Computed values

InTlCu2S4 [I-4]
functional: LDA
computed HOMO-LUMO gap: 0.000 eV

Ga2InCdAu7 [C2]
functional: BEEF-vdW
remark: doubtful: it relaxed to a cell whose proportions differ from the given one's by over 8%
average DOS within approximately ±0.4 eV of the Fermi level: 0.331 states/eV per atom

HfRaS3 [Pm], neutral interstitial hafnium, 30-atom host supercell
functional: LDA
remark: doubtful: the moment doesn't fit the electron count, so bands are partly filled on this k-mesh
total magnetic moment per cell: 1.09 Bohr magnetons
largest on-site spin moment: 0.498 Bohr magnetons

Ag2KFrTe2 [P-3m1], chlorine substituting for tellurium, 1-in-8 replacement
functional: BEEF-vdW
computed largest Eg near the Fermi energy: 0.234 eV
computed HOMO-LUMO gap: 0.000 eV

HfTi2GeO8 [Pm], neutral Ge interstitial, 24-atom cell, from the pure elements
functional: rSCAN
remark: doubtful: it includes the strain energy of another functional's geometry
energy of formation: 1.80 eV

TiNb2Ru6Al3 [I4/mmm], neutral Ru vacancy (next to 4 Al, 2 Nb and 2 Ti), 24-atom cell, from the pure elements
functional: SevenNet-0 (machine-learned potential)
energy of formation: 1.68 eV

AlPtCaSr [R3m]
functional: PBEsol
volume per atom: 30.6 Å^3/atom

Al5Fe6Mn [Cmmm], (010)-oriented surface, 6.0-Å-thick slab
functional: PBEsol
average distance from each atom to its closest neighbor: 2.417 Å
extent of the slab's atomic coordinates along the surface normal: 4.306 Å
smallest interatomic separation: 2.385 Å

Y6As2PS3 [P-1], bromine substituting for sulfur (site 2 of 2), 1-in-9 replacement
functional: r2SCAN
energy of substitution: 2.08 eV

SnPb6Te7 [R-3], chlorine substituting for tellurium (next to 5 Pb and 1 Sn), 1-in-14 replacement
functional: HSE06
remark: doubtful: the cells may differ in a second way, such as a distortion that only some of them made, so their differences needn't come from the stated change
computed largest Eg near the Fermi energy: 1.046 eV

ordered Ge0.75Si0.25 [R3m]
functional: r2SCAN
unit-cell edge length a: 3.967 Å
c-axis lattice parameter: 38.86 Å

ordered Sc4.5In1.5N [P-3m1]
functional: BEEF-vdW
average DOS within approximately ±0.4 eV of the Fermi level: 0.840 states/eV per atom